Computed values

| Crystal | Functional | Remark | Forward activation barrier from the adsorbed reactant [eV] |
|---|---|---|---|
| dissociation of adsorbed CH₃C(C)CH₂ into adsorbed CH₃C(C)CH and H on Ru(0001) | optB88-vdW//rev-vdW-DF2 | the same calculation in rev-vdW-DF2 missed its lab check | 0.38 |